First-principles data

According to r2SCAN+U, Rb4AgCuAuF11 in P42/mmc (remark: the magnetic order is undecided) has a largest atomic moment of 0.79 μB, a magnetisation of 0.04 T and a lead of parallel spins over the best other order of -15 meV per magnetic atom.
According to r2SCAN+U, SrNiIrO6 in P-31c has a bulk modulus of 112 GPa.
According to r2SCAN+rVV10, IrV2O7 in I4/mcm has an energy of formation of -1.79 eV/atom.
According to DFT (r2SCAN), Ca2LaTi2N5 in I4/mmm has an energy of formation of -1.61 eV/atom.
According to DFT (r2SCAN), a (10-14)-oriented surface of CrTe (chromium monotelluride) in P63/mmc has a surface energy of 0.49 J/m2.
At the r2SCAN+U level, CrRh3O6 in Pc shows a largest atomic moment of 2.40 μB, a magnetisation of 0.00 T and a lead of parallel spins over the best other order of -3 meV per magnetic atom.
According to DFT (r2SCAN), Ti7Mn8Sn5(001) in Cmcm has a surface energy of 1.25 J/m2.
According to DFT (r2SCAN), RaBiO3 in R-3 has a density of 9.38 g/cm³, an energy above competing phases of -28 meV/atom and a cohesive energy of 4.39 eV/atom.